formula & space group & system & method & calculated band gap [eV] \\
\hline
rhombohedral yttrium indium aluminum oxide YInAl$_{2}$O$_{6}$ & R32 & (0001)-plane biaxial strain: -3%, cell clamped out of plane & DFT (LDA) & 2.31 \\